{"formula": "(010)-oriented orthorhombic BaCu2P4 surface", "sg": "Fddd", "case": "12.6 Å film", "xc": "PBEsol", "work function [eV]": 3.70}
{"formula": "(11-20)-oriented rhombohedral ordered Hf0.5Zr0.5As0.5P0.5 surface", "sg": "R3m", "case": "7.3 Å film", "xc": "HSE06", "work function [eV]": 3.90}
{"formula": "SrAuP", "sg": "I41md", "case": "(100) surface, 10.7 Å film", "xc": "r2SCAN", "work function [eV]": 3.24}
{"formula": "(101)-oriented tetragonal YV2Al4 surface", "sg": "I4/mmm", "case": "12.3 Å film", "xc": "r2SCAN", "work function [eV]": 4.58}